{"compound": "free-standing (010) slab of polar orthorhombic (Pca21) HfO2 with 6 cation layers", "system": "polar axis c, 2×1 cell, bare, doped with 1 La for Hf and 1 interstitial H per 53 Å² cell, dopants in the second cation layer at the face with the higher vacuum level before doping", "method": "r2SCAN+rVV10", "remark": "not checked against measurements", "energy of solution of hexagonal La2O3 with uptake of H2O and formation of monoclinic HfO2 [eV per La]": -0.978, "dopant-induced change in the vacuum energy difference across the slab (surface with higher E_vac before doping minus the opposite surface) [eV]": -0.02}
{"compound": "freestanding ZrO2 membrane with (001) faces and 6 cation layers, derived from the antipolar orthorhombic Pbca polymorph", "system": "indexed on a 10.1 × 5.3 × 5.1 Å cell, bare, doped with 1 La for Zr and 1 interstitial H per 53 Å² cell, dopants in the outermost cation layer", "method": "LDA on r2SCAN+rVV10 geometries", "remark": "not checked against measurements; includes a lasting rearrangement of the host", "energy of solution of hexagonal La2O3 with uptake of H2O and formation of monoclinic ZrO2 [eV per La]": -2.280, "doping-induced change in the vacuum level difference (dopant-side surface minus opposite surface) [eV]": -0.36}
{"compound": "free-standing (010) slab of polar orthorhombic (Pca21) Hf0.5Zr0.5O2 with 6 cation layers", "system": "polar axis c, Hf and Zr in alternate planes, 2×1 cell, bare, doped with 2 La for Hf and 1 O vacancy per 53 Å² cell, dopants in the middle layers", "method": "PBEsol on r2SCAN+rVV10 geometries", "remark": "not checked against measurements; the doped film is only metastable", "La solution energy with hexagonal La2O3 as reactant and monoclinic HfO2 as product [eV per La]": -0.030, "magnitude of the doping-induced change in the vacuum-level step [eV]": 0.59}